Computed values

We ran binary-encounter-Bethe (BEB) theory on Hartree-Fock orbitals with an ωB97M-V threshold on gaseous CoCp (name: (cyclopentadienyl)cobalt) (remark: not checked against measurements; Hartree-Fock's electronic state may differ from DFT's) and found that its total ionisation cross section σ_ion for 8 eV electrons is 0.205 Å², its total ionisation cross section σ_ion for 10 eV electrons is 0.950 Å², its total ionisation cross section σ_ion for 12 eV electrons is 1.74 Å², its total ionisation cross section σ_ion for 15 eV electrons is 3.07 Å², its total ionisation cross section σ_ion for 20 eV electrons is 5.74 Å² and its total ionisation cross section σ_ion for 30 eV electrons is 9.81 Å².
When gaseous Al(SH)2 (name: bis(sulfanyl)aluminium) is calculated with binary-encounter-Bethe (BEB) theory on Hartree-Fock orbitals with an ωB97M-V threshold (remark: not checked against measurements), the total ionisation cross section σ_ion for 8 eV electrons is 0.0183 Å², the total ionisation cross section σ_ion for 10 eV electrons is 0.408 Å², the total ionisation cross section σ_ion for 12 eV electrons is 1.26 Å², the total ionisation cross section σ_ion for 15 eV electrons is 3.12 Å², the total ionisation cross section σ_ion for 20 eV electrons is 6.08 Å² and the total ionisation cross section σ_ion for 30 eV electrons is 9.38 Å².
When gaseous PbCl (name: lead monochloride) is calculated with binary-encounter-Bethe (BEB) theory on Hartree-Fock orbitals with an ωB97M-V threshold (remark: not checked against measurements; too low, as an outer core shell is left out), the total ionisation cross section σ_ion for 8 eV electrons is 0.117 Å², the total ionisation cross section σ_ion for 10 eV electrons is 0.602 Å², the total ionisation cross section σ_ion for 12 eV electrons is 1.16 Å², the total ionisation cross section σ_ion for 15 eV electrons is 2.64 Å², the total ionisation cross section σ_ion for 20 eV electrons is 4.62 Å² and the total ionisation cross section σ_ion for 30 eV electrons is 6.79 Å².
When gaseous NbO(OMe)2 (name: dimethoxooxoniobium) is calculated with binary-encounter-Bethe (BEB) theory on Hartree-Fock orbitals with an ωB97M-V threshold (remark: not checked against measurements; Hartree-Fock's electronic state may differ from DFT's), the total ionisation cross section σ_ion for 8 eV electrons is 0.0597 Å², the total ionisation cross section σ_ion for 10 eV electrons is 0.296 Å², the total ionisation cross section σ_ion for 12 eV electrons is 0.508 Å², the total ionisation cross section σ_ion for 15 eV electrons is 1.60 Å², the total ionisation cross section σ_ion for 20 eV electrons is 4.17 Å² and the total ionisation cross section σ_ion for 30 eV electrons is 8.45 Å².
We ran binary-encounter-Bethe (BEB) theory on Hartree-Fock orbitals with an ωB97M-V threshold on gaseous Te(NMe2)2 (name: bis(dimethylamido)tellurium) (remark: not checked against measurements) and found that its total ionisation cross section σ_ion for 8 eV electrons is 0.0242 Å², its total ionisation cross section σ_ion for 10 eV electrons is 0.841 Å², its total ionisation cross section σ_ion for 12 eV electrons is 1.96 Å², its total ionisation cross section σ_ion for 15 eV electrons is 3.91 Å², its total ionisation cross section σ_ion for 20 eV electrons is 8.13 Å² and its total ionisation cross section σ_ion for 30 eV electrons is 14.4 Å².
When gaseous Ni(CO)3(PMe3) (name: tricarbonyl(trimethylphosphine)nickel) is calculated with binary-encounter-Bethe (BEB) theory on Hartree-Fock orbitals with an ωB97M-V threshold (remark: not checked against measurements; its ionization threshold is unsure; Hartree-Fock's electronic state may differ from DFT's), the total ionisation cross section σ_ion for 8 eV electrons is 0.0738 Å², the total ionisation cross section σ_ion for 10 eV electrons is 0.340 Å², the total ionisation cross section σ_ion for 12 eV electrons is 0.743 Å², the total ionisation cross section σ_ion for 15 eV electrons is 1.73 Å², the total ionisation cross section σ_ion for 20 eV electrons is 5.21 Å² and the total ionisation cross section σ_ion for 30 eV electrons is 12.1 Å².
We ran binary-encounter-Bethe (BEB) theory on Hartree-Fock orbitals with an ωB97M-V threshold on gaseous MnMe (name: methylmanganese) (remark: not checked against measurements; Hartree-Fock's electronic state may differ from DFT's; a ground state's spin is unsure) and found that its total ionisation cross section σ_ion for 8 eV electrons is 0.332 Å², its total ionisation cross section σ_ion for 10 eV electrons is 0.812 Å², its total ionisation cross section σ_ion for 12 eV electrons is 1.44 Å², its total ionisation cross section σ_ion for 15 eV electrons is 2.42 Å², its total ionisation cross section σ_ion for 20 eV electrons is 4.01 Å² and its total ionisation cross section σ_ion for 30 eV electrons is 5.94 Å².
We ran binary-encounter-Bethe (BEB) theory on Hartree-Fock orbitals with an ωB97M-V threshold on gaseous TiCp (name: (cyclopentadienyl)titanium) (remark: not checked against measurements; Hartree-Fock's electronic state may differ from DFT's; a ground state's spin is unsure) and found that its total ionisation cross section σ_ion for 8 eV electrons is 1.39 Å², its total ionisation cross section σ_ion for 10 eV electrons is 2.45 Å², its total ionisation cross section σ_ion for 12 eV electrons is 3.76 Å², its total ionisation cross section σ_ion for 15 eV electrons is 5.37 Å², its total ionisation cross section σ_ion for 20 eV electrons is 8.22 Å² and its total ionisation cross section σ_ion for 30 eV electrons is 12.1 Å².
We ran binary-encounter-Bethe (BEB) theory on Hartree-Fock orbitals with an ωB97M-V threshold on gaseous Rh(acac)(CO) (name: (acetylacetonato)(carbonyl)rhodium) (remark: not checked against measurements; Hartree-Fock's electronic state may differ from DFT's) and found that its total ionisation cross section σ_ion for 8 eV electrons is 0.0612 Å², its total ionisation cross section σ_ion for 10 eV electrons is 0.534 Å², its total ionisation cross section σ_ion for 12 eV electrons is 1.38 Å², its total ionisation cross section σ_ion for 15 eV electrons is 3.05 Å², its total ionisation cross section σ_ion for 20 eV electrons is 7.04 Å² and its total ionisation cross section σ_ion for 30 eV electrons is 13.8 Å².
We ran binary-encounter-Bethe (BEB) theory on Hartree-Fock orbitals with an ωB97M-V threshold on gaseous AlH(iPr) (name: hydrido(isopropyl)aluminium) (remark: not checked against measurements) and found that its total ionisation cross section σ_ion for 8 eV electrons is 0.248 Å², its total ionisation cross section σ_ion for 10 eV electrons is 0.742 Å², its total ionisation cross section σ_ion for 12 eV electrons is 1.39 Å², its total ionisation cross section σ_ion for 15 eV electrons is 2.71 Å², its total ionisation cross section σ_ion for 20 eV electrons is 5.55 Å² and its total ionisation cross section σ_ion for 30 eV electrons is 9.31 Å².
When gaseous Te(NMe2) (name: (dimethylamido)tellurium) is calculated with binary-encounter-Bethe (BEB) theory on Hartree-Fock orbitals with an ωB97M-V threshold (remark: not checked against measurements; its ionization threshold is unsure), the total ionisation cross section σ_ion for 8 eV electrons is 0.100 Å², the total ionisation cross section σ_ion for 10 eV electrons is 1.03 Å², the total ionisation cross section σ_ion for 12 eV electrons is 2.10 Å², the total ionisation cross section σ_ion for 15 eV electrons is 3.66 Å², the total ionisation cross section σ_ion for 20 eV electrons is 6.37 Å² and the total ionisation cross section σ_ion for 30 eV electrons is 10.1 Å².
When gaseous Si(NiPr2) (name: (diisopropylamido)silicon) is calculated with binary-encounter-Bethe (BEB) theory on Hartree-Fock orbitals with an ωB97M-V threshold (remark: not checked against measurements), the total ionisation cross section σ_ion for 8 eV electrons is 0.707 Å², the total ionisation cross section σ_ion for 10 eV electrons is 1.33 Å², the total ionisation cross section σ_ion for 12 eV electrons is 2.26 Å², the total ionisation cross section σ_ion for 15 eV electrons is 4.07 Å², the total ionisation cross section σ_ion for 20 eV electrons is 8.64 Å² and the total ionisation cross section σ_ion for 30 eV electrons is 15.3 Å².
We ran binary-encounter-Bethe (BEB) theory on Hartree-Fock orbitals with an ωB97M-V threshold on gaseous Hf(NMe2)(OH)3 (name: (dimethylamido)trihydroxohafnium) (remark: not checked against measurements; Hartree-Fock's electronic state may differ from DFT's) and found that its total ionisation cross section σ_ion for 8 eV electrons is 0.00174 Å², its total ionisation cross section σ_ion for 10 eV electrons is 0.397 Å², its total ionisation cross section σ_ion for 12 eV electrons is 0.771 Å², its total ionisation cross section σ_ion for 15 eV electrons is 2.01 Å², its total ionisation cross section σ_ion for 20 eV electrons is 5.36 Å² and its total ionisation cross section σ_ion for 30 eV electrons is 10.7 Å².
When gaseous NbMe2 (name: dimethylniobium) is calculated with binary-encounter-Bethe (BEB) theory on Hartree-Fock orbitals with an ωB97M-V threshold (remark: not checked against measurements; Hartree-Fock's electronic state may differ from DFT's), the total ionisation cross section σ_ion for 8 eV electrons is 0.233 Å², the total ionisation cross section σ_ion for 10 eV electrons is 0.799 Å², the total ionisation cross section σ_ion for 12 eV electrons is 1.77 Å², the total ionisation cross section σ_ion for 15 eV electrons is 3.33 Å², the total ionisation cross section σ_ion for 20 eV electrons is 6.21 Å² and the total ionisation cross section σ_ion for 30 eV electrons is 9.63 Å².
We ran binary-encounter-Bethe (BEB) theory on Hartree-Fock orbitals with an ωB97M-V threshold on gaseous RuH(CO)4 (name: tetracarbonylhydridoruthenium) (remark: not checked against measurements; Hartree-Fock's electronic state may differ from DFT's) and found that its total ionisation cross section σ_ion for 8 eV electrons is 0.0314 Å², its total ionisation cross section σ_ion for 10 eV electrons is 0.235 Å², its total ionisation cross section σ_ion for 12 eV electrons is 0.508 Å², its total ionisation cross section σ_ion for 15 eV electrons is 1.54 Å², its total ionisation cross section σ_ion for 20 eV electrons is 3.56 Å² and its total ionisation cross section σ_ion for 30 eV electrons is 8.26 Å².
We ran binary-encounter-Bethe (BEB) theory on Hartree-Fock orbitals with an ωB97M-V threshold on gaseous Bi(NMe2)2 (name: bis(dimethylamido)bismuth) (remark: not checked against measurements) and found that its total ionisation cross section σ_ion for 8 eV electrons is 0.345 Å², its total ionisation cross section σ_ion for 10 eV electrons is 1.05 Å², its total ionisation cross section σ_ion for 12 eV electrons is 2.11 Å², its total ionisation cross section σ_ion for 15 eV electrons is 4.08 Å², its total ionisation cross section σ_ion for 20 eV electrons is 8.34 Å² and its total ionisation cross section σ_ion for 30 eV electrons is 14.6 Å².
When gaseous Sn(OAc) (name: (acetato)tin) is calculated with binary-encounter-Bethe (BEB) theory on Hartree-Fock orbitals with an ωB97M-V threshold (remark: not checked against measurements), the total ionisation cross section σ_ion for 8 eV electrons is 0.433 Å², the total ionisation cross section σ_ion for 10 eV electrons is 1.03 Å², the total ionisation cross section σ_ion for 12 eV electrons is 1.63 Å², the total ionisation cross section σ_ion for 15 eV electrons is 2.63 Å², the total ionisation cross section σ_ion for 20 eV electrons is 4.68 Å² and the total ionisation cross section σ_ion for 30 eV electrons is 7.80 Å².
When gaseous GeMe3(NMe2) (name: (dimethylamino)trimethylgermane) is calculated with binary-encounter-Bethe (BEB) theory on Hartree-Fock orbitals with an ωB97M-V threshold (remark: not checked against measurements), the total ionisation cross section σ_ion for 8 eV electrons is 0.0278 Å², the total ionisation cross section σ_ion for 10 eV electrons is 0.436 Å², the total ionisation cross section σ_ion for 12 eV electrons is 0.965 Å², the total ionisation cross section σ_ion for 15 eV electrons is 2.49 Å², the total ionisation cross section σ_ion for 20 eV electrons is 6.99 Å² and the total ionisation cross section σ_ion for 30 eV electrons is 13.6 Å².
We ran binary-encounter-Bethe (BEB) theory on Hartree-Fock orbitals with an ωB97M-V threshold on gaseous Ru(CO)(NH3) (name: ammine(carbonyl)ruthenium) (remark: not checked against measurements; Hartree-Fock's electronic state may differ from DFT's) and found that its total ionisation cross section σ_ion for 8 eV electrons is 0.251 Å², its total ionisation cross section σ_ion for 10 eV electrons is 1.13 Å², its total ionisation cross section σ_ion for 12 eV electrons is 2.19 Å², its total ionisation cross section σ_ion for 15 eV electrons is 3.59 Å², its total ionisation cross section σ_ion for 20 eV electrons is 5.93 Å² and its total ionisation cross section σ_ion for 30 eV electrons is 9.39 Å².
We ran binary-encounter-Bethe (BEB) theory on Hartree-Fock orbitals with an ωB97M-V threshold on gaseous AlMe(NiPr2) (name: (diisopropylamido)(methyl)aluminium) (remark: not checked against measurements) and found that its total ionisation cross section σ_ion for 8 eV electrons is 0.348 Å², its total ionisation cross section σ_ion for 10 eV electrons is 0.947 Å², its total ionisation cross section σ_ion for 12 eV electrons is 1.68 Å², its total ionisation cross section σ_ion for 15 eV electrons is 3.67 Å², its total ionisation cross section σ_ion for 20 eV electrons is 9.05 Å² and its total ionisation cross section σ_ion for 30 eV electrons is 16.8 Å².
When gaseous TaMeCl2 (name: dichloro(methyl)tantalum) is calculated with binary-encounter-Bethe (BEB) theory on Hartree-Fock orbitals with an ωB97M-V threshold (remark: not checked against measurements; Hartree-Fock's electronic state may differ from DFT's; a ground state's spin is unsure), the total ionisation cross section σ_ion for 8 eV electrons is 0.0536 Å², the total ionisation cross section σ_ion for 10 eV electrons is 0.308 Å², the total ionisation cross section σ_ion for 12 eV electrons is 0.703 Å², the total ionisation cross section σ_ion for 15 eV electrons is 2.14 Å², the total ionisation cross section σ_ion for 20 eV electrons is 5.66 Å² and the total ionisation cross section σ_ion for 30 eV electrons is 10.0 Å².
When gaseous FeCp(NH2) (name: amido(cyclopentadienyl)iron) is calculated with binary-encounter-Bethe (BEB) theory on Hartree-Fock orbitals with an ωB97M-V threshold (remark: not checked against measurements; its ionization threshold is unsure; Hartree-Fock's electronic state may differ from DFT's), the total ionisation cross section σ_ion for 8 eV electrons is 0.0315 Å², the total ionisation cross section σ_ion for 10 eV electrons is 0.550 Å², the total ionisation cross section σ_ion for 12 eV electrons is 1.53 Å², the total ionisation cross section σ_ion for 15 eV electrons is 3.00 Å², the total ionisation cross section σ_ion for 20 eV electrons is 6.21 Å² and the total ionisation cross section σ_ion for 30 eV electrons is 11.1 Å².
When gaseous Ru(NH3) (name: ammineruthenium) is calculated with binary-encounter-Bethe (BEB) theory on Hartree-Fock orbitals with an ωB97M-V threshold (remark: not checked against measurements; Hartree-Fock's electronic state may differ from DFT's; a ground state's spin is unsure), the total ionisation cross section σ_ion for 8 eV electrons is 1.38 Å², the total ionisation cross section σ_ion for 10 eV electrons is 2.37 Å², the total ionisation cross section σ_ion for 12 eV electrons is 3.37 Å², the total ionisation cross section σ_ion for 15 eV electrons is 4.73 Å², the total ionisation cross section σ_ion for 20 eV electrons is 6.48 Å² and the total ionisation cross section σ_ion for 30 eV electrons is 8.63 Å².
We ran binary-encounter-Bethe (BEB) theory on Hartree-Fock orbitals with an ωB97M-V threshold on gaseous MoCl3(PMe3)2 (name: trichlorobis(trimethylphosphine)molybdenum) (remark: not checked against measurements; Hartree-Fock's electronic state may differ from DFT's) and found that its total ionisation cross section σ_ion for 8 eV electrons is 0.134 Å², its total ionisation cross section σ_ion for 10 eV electrons is 0.408 Å², its total ionisation cross section σ_ion for 12 eV electrons is 1.66 Å², its total ionisation cross section σ_ion for 15 eV electrons is 5.74 Å², its total ionisation cross section σ_ion for 20 eV electrons is 14.3 Å² and its total ionisation cross section σ_ion for 30 eV electrons is 26.5 Å².
When gaseous TaF3(NH2) (name: amidotrifluorotantalum) is calculated with binary-encounter-Bethe (BEB) theory on Hartree-Fock orbitals with an ωB97M-V threshold (remark: not checked against measurements; Hartree-Fock's electronic state may differ from DFT's), the total ionisation cross section σ_ion for 8 eV electrons is 0.00332 Å², the total ionisation cross section σ_ion for 10 eV electrons is 0.177 Å², the total ionisation cross section σ_ion for 12 eV electrons is 0.345 Å², the total ionisation cross section σ_ion for 15 eV electrons is 0.765 Å², the total ionisation cross section σ_ion for 20 eV electrons is 1.88 Å² and the total ionisation cross section σ_ion for 30 eV electrons is 4.60 Å².
We ran binary-encounter-Bethe (BEB) theory on Hartree-Fock orbitals with an ωB97M-V threshold on gaseous InMe(NHtBu) (name: (tert-butylamido)(methyl)indium) (remark: not checked against measurements) and found that its total ionisation cross section σ_ion for 8 eV electrons is 0.198 Å², its total ionisation cross section σ_ion for 10 eV electrons is 0.682 Å², its total ionisation cross section σ_ion for 12 eV electrons is 1.43 Å², its total ionisation cross section σ_ion for 15 eV electrons is 3.14 Å², its total ionisation cross section σ_ion for 20 eV electrons is 7.47 Å² and its total ionisation cross section σ_ion for 30 eV electrons is 13.6 Å².
We ran binary-encounter-Bethe (BEB) theory on Hartree-Fock orbitals with an ωB97M-V threshold on gaseous TiCp(NMe2) (name: (cyclopentadienyl)(dimethylamido)titanium) (remark: not checked against measurements; Hartree-Fock's electronic state may differ from DFT's) and found that its total ionisation cross section σ_ion for 8 eV electrons is 0.269 Å², its total ionisation cross section σ_ion for 10 eV electrons is 1.12 Å², its total ionisation cross section σ_ion for 12 eV electrons is 2.45 Å², its total ionisation cross section σ_ion for 15 eV electrons is 4.56 Å², its total ionisation cross section σ_ion for 20 eV electrons is 9.17 Å² and its total ionisation cross section σ_ion for 30 eV electrons is 16.0 Å².
When gaseous AlMe (name: methylaluminium) is calculated with binary-encounter-Bethe (BEB) theory on Hartree-Fock orbitals with an ωB97M-V threshold (remark: not checked against measurements), the total ionisation cross section σ_ion for 8 eV electrons is 0.0878 Å², the total ionisation cross section σ_ion for 10 eV electrons is 0.887 Å², the total ionisation cross section σ_ion for 12 eV electrons is 1.58 Å², the total ionisation cross section σ_ion for 15 eV electrons is 2.60 Å², the total ionisation cross section σ_ion for 20 eV electrons is 4.36 Å² and the total ionisation cross section σ_ion for 30 eV electrons is 6.24 Å².
We ran binary-encounter-Bethe (BEB) theory on Hartree-Fock orbitals with an ωB97M-V threshold on gaseous CaF (name: calcium monofluoride) (remark: not checked against measurements) and found that its total ionisation cross section σ_ion for 8 eV electrons is 1.45 Å², its total ionisation cross section σ_ion for 10 eV electrons is 2.40 Å², its total ionisation cross section σ_ion for 12 eV electrons is 3.02 Å², its total ionisation cross section σ_ion for 15 eV electrons is 3.61 Å², its total ionisation cross section σ_ion for 20 eV electrons is 4.42 Å² and its total ionisation cross section σ_ion for 30 eV electrons is 5.09 Å².
When gaseous Al(dmae) (name: (2-dimethylaminoethoxo)aluminium) is calculated with binary-encounter-Bethe (BEB) theory on Hartree-Fock orbitals with an ωB97M-V threshold (remark: not checked against measurements), the total ionisation cross section σ_ion for 8 eV electrons is 0.360 Å², the total ionisation cross section σ_ion for 10 eV electrons is 1.30 Å², the total ionisation cross section σ_ion for 12 eV electrons is 2.13 Å², the total ionisation cross section σ_ion for 15 eV electrons is 3.65 Å², the total ionisation cross section σ_ion for 20 eV electrons is 6.85 Å² and the total ionisation cross section σ_ion for 30 eV electrons is 11.8 Å².
We ran binary-encounter-Bethe (BEB) theory on Hartree-Fock orbitals with an ωB97M-V threshold on gaseous Al(OiPr)2 (name: diisopropoxoaluminium) (remark: not checked against measurements) and found that its total ionisation cross section σ_ion for 8 eV electrons is 0.0512 Å², its total ionisation cross section σ_ion for 10 eV electrons is 0.409 Å², its total ionisation cross section σ_ion for 12 eV electrons is 0.782 Å², its total ionisation cross section σ_ion for 15 eV electrons is 2.33 Å², its total ionisation cross section σ_ion for 20 eV electrons is 6.78 Å² and its total ionisation cross section σ_ion for 30 eV electrons is 13.7 Å².
We ran binary-encounter-Bethe (BEB) theory on Hartree-Fock orbitals with an ωB97M-V threshold on gaseous Hf(OH)2 (name: dihydroxohafnium) (remark: not checked against measurements; Hartree-Fock's electronic state may differ from DFT's) and found that its total ionisation cross section σ_ion for 8 eV electrons is 0.424 Å², its total ionisation cross section σ_ion for 10 eV electrons is 1.32 Å², its total ionisation cross section σ_ion for 12 eV electrons is 2.05 Å², its total ionisation cross section σ_ion for 15 eV electrons is 3.02 Å², its total ionisation cross section σ_ion for 20 eV electrons is 4.69 Å² and its total ionisation cross section σ_ion for 30 eV electrons is 6.80 Å².